TiN(001)/corundum-type In₂O₃(0001) interface; r²SCAN+rVV10 (remark: this method failed a lab check: a work of adhesion's change between two substrates); work of separation 1.31 J/m2; W_ad (capped at 2γ_metal) 1.31 J/m2; contact angle (CA) 105 deg